DFT results

[HISS + one-dimensional multiphonon theory with HSE06 coupling] bixbyite In₂O₃ [Ia-3], pair made of a nitrogen-on-oxygen substitution and the hydrogen interstitial, overall spin moment 1 μB when the defect charge is +3, 0 μB when it is +2, metastable arrangement when it is +3 (remark: it has rearranged away from the named sites; one charge is never the lowest (negative U); the pair isn't bound at some charges; one vibration describes it poorly; other routes probably dominate; depends on where the coupling is taken; such values missed their lab check badly, and real capture can be far faster): direct NMP electron capture cross section, 300 K, charge state +3 = 3e-17 cm²
[HSE06 + one-dimensional multiphonon theory] 3C-SiC, silicon self-interstitial, N↑ − N↓ equivalent to 1 μB at q = +1 and 0 μB at q = 0 (remark: one charge is never the lowest (negative U); from an extrapolated curve; other routes probably dominate; such values missed their lab check badly, and real capture can be far faster): hole capture cross-section σp at room temperature via direct multiphonon emission, defect charge q = 0 before capture = 7.2e-23 cm², hole capture cross-section σp at 150 K via direct multiphonon emission, defect charge q = 0 before capture = 5.9e-23 cm², hole capture cross-section σp at 450 K via direct multiphonon emission, defect charge q = 0 before capture = 1.5e-22 cm², direct multiphonon rate coefficient for hole capture at room temperature into the defect with initial charge q = 0 = 6.4e-16 cm³/s, activation energy of the hole capture cross section near 300 K for charge state 0 = 0.03 eV
[HISS + one-dimensional multiphonon theory with HSE06 coupling] monoclinic ZrO2 [P21/c], Ti on Zr's site, net spin 0 μB at charge 0 and 1 μB at charge -1 (remark: depends on where the coupling is taken; such values missed their lab check badly, and real capture can be far faster): direct NMP electron capture cross section, 300 K, charge state 0 = 5.9e-16 cm²
[DD-r²SCAN + one-dimensional multiphonon theory with HSE06 coupling] beta-Si₃N₄, pair made of a phosphorus-on-silicon substitution and a phosphorus-on-silicon substitution, overall spin moment 1 μB when the defect charge is +1, 0 μB when it is 0, metastable arrangement when it is +1 (remark: it has rearranged away from the named sites; one charge is never the lowest (negative U); from an extrapolated curve; such values missed their lab check badly, and real capture can be far faster): hole capture cross-section σp at room temperature via direct multiphonon emission, defect charge q = 0 before capture = 3.5e-18 cm²